- La2SeSPo (No. 8): PET-MAD-S 1.6+D3(BJ) (machine-learned potential) energy of mixing from La2S2Po and La2Se2Po in the P-3m1 structure 12.21 meV/atom
- La4Se3SPo2 (Cm): hybrid DFT (HSE06) (remark: doubtful: it includes the strain energy of another functional's geometry) energy of mixing from La2S2Po and La2Se2Po in the P-3m1 structure 6.068 meV/atom